trigonal selenium was studied in DFT (PBE), where its mass density equals 4.424 g/cm^3, its mean nearest-neighbor separation equals 2.404 Å, its cell length c equals 5.048 Å and its mean distance d_avg of the 2 nearest atoms from the Se site equals 2.404 Å. Experimentally, it has a density of 4.8 g/cm³ (hexagonal-rhombohedral, gray) and a = 4.36, c = 4.96 Å (γ).
RhPt3Al6 in P3m1 was studied in DFT (PBEsol), where its mass density equals 8.995 g/cm^3, its mean nearest-neighbor separation equals 2.509 Å, its a equals 4.178 Å, its cell length c equals 10.38 Å and its mean distance d_avg of the 11 nearest atoms from the Rh site equals 2.660 Å.
Within DFT (PBEsol), ordered CdSe0.5Te0.5 in R3m is found to have a mass density of 5.747 g/cm^3, a mean nearest-neighbor separation of 2.681 Å, an a of 4.451 Å, a cell length c of 21.80 Å and a shortest interatomic distance involving Cd of 2.633 Å.
Within DFT (PBE), YNbTe2 in P-3m1 is found to have a mass density of 7.279 g/cm^3, a mean nearest-neighbor separation of 2.909 Å, an a of 3.803 Å, a cell length c of 7.958 Å and a mean distance d_avg of the 12 nearest atoms from the Y site of 3.441 Å.